DFT results

* V7Ni (Im-3m), Cu substituting for Ni, 1 in 4: HSE06 hybrid DFT D(E) averaged from about 0.4 eV below to about 0.4 eV above EF 0.939 states/eV per atom
* RbO8 (P4/mmm, No. 123), neutral V_O, 36-site supercell: DFT-LDA D(E) averaged from about 0.4 eV below to about 0.4 eV above EF 0.380 states/eV per atom